crystal  space group  case  method  remark  energy of substitution [eV]
tetragonal Cu2ZnGeTe4  #121  substitutional tantalum impurity at the copper site, 1 out of 8  HSE06  doubtful: it includes the strain energy of another functional's geometry  2.68
tetragonal MnGaGe  #129  substitutional hafnium impurity at the manganese site, 1 out of 8  PBEsol  -  0.13
tetragonal Hf2Ge  #140  substitutional aluminum impurity at the germanium site, 1 out of 8  SG4  -  1.31
orthorhombic Ta5Si3  #69  substitutional platinum impurity at the tantalum site (site 1 of 3), 1 out of 20  optPBE-vdW  doubtful: it includes the strain energy of another functional's geometry  0.62
1T-HfS2  #164  substitutional iridium impurity at the hafnium site, 1 out of 9  PET-OMat-S (machine-learned potential)  doubtful: it includes the strain energy of another functional's geometry  4.53
hexagonal ZnS  -  substitutional vanadium impurity at the zinc site, 1 out of 24  PBEsol  -  1.59
Ta3W4Cr  P4/mmm  V substituting for W (14-fold site), 1 in 16  r2SCAN+SOC  -  0.05
tetragonal Sc2CoAl4Ge2  #139  substitutional copper impurity at the germanium site, 1 out of 8  r2SCAN  -  1.08